First-principles data

[DFT (PBEsol)] Ga₃InAs₄ (space group Amm2, no. 38), +4.5% biaxial strain in the (001) plane: frequency of the lowest Γ-point optical mode (negative values denote imaginary frequencies) = 48.50 cm^-1
[SevenNet-0 (machine-learned potential)] L12 InPt₃: frequency of the lowest Γ-point optical mode (negative values denote imaginary frequencies) = 64.86 cm^-1